Calculations on the reaction Cu(P(CH3)3)(Cp)* → Cu(cyclo[CCHCHCHCH])(P(CH3)3)* + H* on Al-terminated θ-CuAl2(001) precovered with 3.3 (Cp) per nm² (1.83 nm² cell) with r²SCAN+rVV10//rev-vdW-DF2 (remark: the same calculation in rev-vdW-DF2 missed its lab check on clean surfaces' barriers; the surface itself rearranges; the layer rearranges into a higher form than its reference, and a lower one may exist; the search may have missed a lower arrangement of the layer) yield an activation barrier from the adsorbed reactant of 0.99 eV.
Calculations on the reaction Al(EtCp)(CH3)2* → Al(EtCp)(CH3)* + CH3* on Al-terminated NiAl(100) with RPBE//rev-vdW-DF2 (remark: an adsorbate's ring lies on the surface, and has nearly left its metal) yield an activation barrier from the adsorbed reactant of 0.50 eV.
Calculations on the reaction Rh(hfac)(CO)2* → Rh(hfac)(CO)* + CO* on Rh(111) precovered with 0.6 hfac per nm² (1.57 nm² cell, hfac: hexafluoroacetylacetonate) with RPBE//rev-vdW-DF2 yield an activation barrier from the adsorbed reactant of 0.08 eV, an energy of the transition state relative to the gas-phase reactant of 0.14 eV and an energy of the transition state less that on the clean surface, both relative to the gas of 0.28 eV.
Calculations on the reaction Ni(iPr-dad)2* → Ni(CH3CH(CH3)NCHCHNC(CH3)CH3)(iPr-dad)* + H* on Ni/Si-terminated NiSi(010) (axes b < a < c) (iPr-dad: 1,4-diisopropyl-1,4-diazabutadiene) with rev-vdW-DF2 (remark: this method missed its lab check) yield an activation barrier from the adsorbed reactant of 1.14 eV and an energy of the transition state relative to the gas-phase reactant of -2.20 eV.
Calculations on the surface reaction Al(CH$_{3}$CH(CH$_{2}$)CH$_{3}$)3Cl(ads) → Al(CH$_{3}$CH(CH$_{2}$)CH$_{3}$)3(ads) + Cl(ads) on RuAl(110) with mixed Al/Ru termination with optB88-vdW//rev-vdW-DF2 (remark: the same calculation in rev-vdW-DF2 missed its lab check; the barrier may be too low, as DFT didn't follow the whole path) yield an activation barrier from the adsorbed reactant of 0.49 eV.
Calculations on the reaction dmap* → CH3CHCH2N(CH3)CH3* + O* on Al-terminated Ni2Al3(10-11) (dmap: 1-dimethylamino-2-propoxide) with r²SCAN+rVV10//rev-vdW-DF2 (remark: the same calculation in rev-vdW-DF2 missed its lab check) yield an activation barrier from the adsorbed reactant of 1.27 eV.
With rev-vdW-DF2, we obtain for the fragmentation of adsorbed SiH$_{3}$CH$_{3}$ into adsorbed SiH$_{2}$CH$_{3}$ and one hydrogen adatom on the Si-terminated (111) face of C54 TiSi$_{2}$ precovered with chlorine at an areal density of 10.3 atoms/nm² (periodic surface cell of 1.36 square nanometres) (remark: this method missed its lab check on clean surfaces' barriers; the surface itself rearranges; the layer rearranges into a lower form than its reference; the layer has a lower arrangement that the search missed; the barrier may be too high, as the path starts above the reactants' lowest state; counts from the reactant's rearranged layer; the top may be too high, as its layer is in a higher form than the reactant's; may include a further rebuilding of the surface) an activation barrier from the adsorbed reactant of 1.50 eV.
With RPBE//rev-vdW-DF2, we obtain for IrF$_{6}$(ads) → IrF$_{5}$(ads) + F(ads) on the Ir(100) surface an activation barrier from the adsorbed reactant of 0.04 eV and an energy of the transition state relative to the gas-phase reactant of -1.00 eV.
With r²SCAN+rVV10//rev-vdW-DF2, we obtain for the reaction SiH2F* → SiH2* + F* on Si-terminated ZrSi2(021) (axes c < a < b) (remark: the same calculation in rev-vdW-DF2 missed its lab check) an activation barrier from the adsorbed reactant of 0.81 eV.
Calculations on the reaction Nb(CH$_{3}$)$_{3}$Cl$_{2}$* → Nb(CH$_{3}$)$_{3}$Cl* + Cl* on Si-terminated NbSi$_{2}$(10-12) precovered with 3.3 N(CH$_{3}$)$_{2}$ per nm² (periodic surface cell of 1.53 square nanometres) with r²SCAN+rVV10//rev-vdW-DF2 (remark: the same calculation in rev-vdW-DF2 missed its lab check on clean surfaces' barriers; the layer rearranges into a higher form than its reference, and a lower one may exist; the surface itself rearranges; the search may have missed a lower arrangement of the layer) yield an activation barrier from the adsorbed reactant of 0.30 eV.
Calculations on the reaction Mo(NH2)(PF3)5* → Mo(NH2)(PF3)4* + PF3* on Mo/N-terminated β-Mo2N(001) with RPBE//rev-vdW-DF2 yield an activation barrier from the adsorbed reactant of 1.21 eV.
Calculations on the reaction SiH3N(CH3)2* → SiH2N(CH3)2* + H* on Si-terminated tetragonal WSi2(112) precovered with 14.5 F per nm² (1.24 nm² cell) with optB88-vdW//rev-vdW-DF2 (remark: the same calculation in rev-vdW-DF2 missed its lab check on clean surfaces' barriers; the surface itself rearranges; the layer rearranges into a higher form than its reference, and a lower one may exist; the layer has a lower arrangement that the search missed; may include a further rebuilding of the surface) yield an activation barrier from the adsorbed reactant of 1.14 eV.
Calculations on the reaction MoCl4* → MoCl3* + Cl* on Si-terminated Mo3Si(110) precovered with 7.4 Cl per nm² (1.35 nm² cell) with RPBE//rev-vdW-DF2 (remark: the layer rearranges into a higher form than its reference, and a lower one may exist; the reactant is unbound in this method, so this means little) yield an activation barrier from the adsorbed reactant of 0.32 eV.
Calculations on adsorbed (CH3)2NNH2 splitting into adsorbed N(CH3)2 and NH2 on Mo(110) predosed with 2.3 (Cp) per nm² (supercell area of 1.75 nm²) with RPBE//rev-vdW-DF2 (remark: the reactant is unbound in this method, so this means little) yield an activation barrier from the adsorbed reactant of 0.32 eV.
Calculations on the reaction CuCl* → Cu* + Cl* on Al/Cu-terminated η2-CuAl(001) (axes b < c < a) with RPBE//rev-vdW-DF2 yield an activation barrier from the adsorbed reactant of 0.48 eV and an energy of the transition state relative to the gas-phase reactant of -2.36 eV.
Calculations on surface decomposition of CH$_{3}$CH$_{2}$CH$_{2}$* to CH$_{3}$CHCH$_{2}$* + H* on the Si termination of Mo$_{5}$Si$_{3}$(110) with r²SCAN+rVV10//rev-vdW-DF2 (remark: the same calculation in rev-vdW-DF2 missed its lab check) yield an activation barrier from the adsorbed reactant of 1.17 eV.
Calculations on the surface dissociation step CH$_{2}$* + * → CH* + H* on Si/Ti-terminated Ti$_{5}$Si$_{3}$(0001) with rev-vdW-DF2 (remark: this method missed its lab check; the program warned about an electronic state) yield an activation barrier from the adsorbed reactant of 0.52 eV.
With optB88-vdW//rev-vdW-DF2, we obtain for the reaction Mo(CH3C(CH2)(CH3)N)((CH3)3CN)(N(CH3)2)2* → Mo((CH3)3CN)(N(CH3)2)2* + CH3C(CH2)(CH3)N* on Mo/Si-terminated tetragonal MoSi2(110) (remark: the same calculation in rev-vdW-DF2 missed its lab check; the barrier may be too low, as DFT didn't follow the whole path) an activation barrier from the adsorbed reactant of 0.45 eV.
With rev-vdW-DF2, we obtain for the dissociation of adsorbed N$_{2}$H$_{4}$ into adsorbed NH$_{2}$NH and H on CO-precovered Ru(0001) (9.8 CO per nm²) (periodic surface cell of 1.02 square nanometres) (remark: this method missed its lab check on clean surfaces' barriers) an activation barrier from the adsorbed reactant of 1.15 eV, a reverse activation barrier from the separately adsorbed products of 1.63 eV and an energy of the transition state less that on the clean surface, both relative to the gas of -0.24 eV.
With RPBE//rev-vdW-DF2, we obtain for SiH$_{3}$Cl* → SiH$_{2}$Cl* + H* on Cl-precovered, Si-terminated NiSi$_{2}$(111) (9.5 Cl/nm²) (periodic surface cell of 1.15 square nanometres) (remark: the surface itself rearranges; the layer rearranges into a higher form than its reference, and a lower one may exist; the reactant is unbound in this method, so this means little) an activation barrier from the adsorbed reactant of 2.75 eV.
Calculations on the reaction SiH$_{4}$* → SiH$_{3}$* + H* on Ru/Si-terminated CsCl-type RuSi(110) precovered with 8.2 Cl per nm² (periodic surface cell of 0.97 square nanometres) with optB88-vdW//rev-vdW-DF2 (remark: the same calculation in rev-vdW-DF2 missed its lab check on clean surfaces' barriers; the surface itself rearranges; the layer has a lower arrangement that the search missed; the layer rearranges into a higher form than its reference, and a lower one may exist; the search may have missed a lower arrangement of the layer) yield an activation barrier from the adsorbed reactant of 0.42 eV.
Calculations on Al(C$_{2}$H$_{5}$)$_{3}$I* → Al(C$_{2}$H$_{5}$)$_{3}$* + I* on the Al-terminated D0₂₃ ZrAl$_{3}$(110) surface with optB88-vdW//rev-vdW-DF2 (remark: the same calculation in rev-vdW-DF2 missed its lab check; only an estimate, as no saddle converged) yield an activation barrier from the adsorbed reactant of 0.68 eV.
With rev-vdW-DF2, we obtain for the reaction HCl* → Cl* + H* on Ni-terminated δ-Ni2Si(100) (axes b < a < c) precovered with 2.9 PF3 per nm² (periodic surface cell of 1.05 square nanometres) (remark: this method missed its lab check on clean surfaces' barriers) an activation barrier from the adsorbed reactant of 0.08 eV and a reverse activation barrier from the separately adsorbed products of 1.09 eV.
Calculations on ring opening of adsorbed cyclo[CCCHCHCH] to adsorbed CHCHCHCC on the mixed Hf/N-terminated HfN(100) surface with optB88-vdW//rev-vdW-DF2 (remark: the same calculation in rev-vdW-DF2 missed its lab check; the saddle has no imaginary mode on a rigid slab; the barrier may be too low, as DFT didn't follow the whole path) yield an activation barrier from the adsorbed reactant of 1.13 eV.